Q: What does DFT (r2SCAN) give for the ordered Mg0.5Cd0.5S (010) surface (Pmc21) (21.1 Å film)?
A: The theoretical VBM–CBM gap is 2.70 eV.